Simulation summary

Compound  Space group  Method  ΔH_mix relative to RbCl2F (P4/mmm) and KCl2F (P4/mmm) [meV per atom]
ordered K0.5Rb0.5Cl2F  P4/mmm  DFT (PBEsol)  4.241
ordered K0.75Rb0.25Cl2F  I4/mmm  hybrid DFT (HSE06)  1.349